Simulation summary

We ran HSE06 on the (001) surface of LaAgZn2 in Pnma (15.3 Å film) and found that its work function φ is 2.8 eV.
When a (0001)-oriented film of NbNi3 (about 13 Å thick) is calculated with PBEsol, the work function φ is 5.0 eV.
When a two-dimensional crystal of MnGeSe4 in P2/m (2 layers) is calculated with r2SCAN, the work function φ is 5.7 eV.
We ran HSE06 on the (010) surface of Ag2AsSe3 in Imm2 (12.0 Å film) (remark: doubtful) and found that its work function φ is 5.6 eV.
We ran HSE06 on a MnP-type platinum monogermanide(110) slab (7.8 Å film) and found that its work function φ is 4.8 eV.
We ran PBEsol on the (11-20) surface of Co2PdNi in P-6m2 (6.4 Å film) and found that its work function φ is 4.6 eV.
When a VW2Cr3(110) slab in P4/mmm (8.4 Å film) is calculated with HISS, the work function φ is 5.1 eV.
We ran HSE06 on a Ta4Nb4Mo(100) slab in I4/mmm (9.8 Å film) and found that its work function φ is 3.6 eV.
When a ZrAg2(100) slab in I4/mmm (3.5 Å film) is calculated with TM, the work function φ is 4.1 eV.
We ran r2SCAN on a (001)-oriented surface of manganese monoboride (MnB) in Cmcm (17.6 Å film) and found that its work function φ is 4.5 eV.
When a Ni3In4(110) slab in C2/m (7.8 Å film) is calculated with HSE06, the work function φ is 4.1 eV.
When a Mg2Ag3In(10-10) slab in P-3m1 (4.1 Å film) is calculated with PBEsol, the work function φ is 3.6 eV.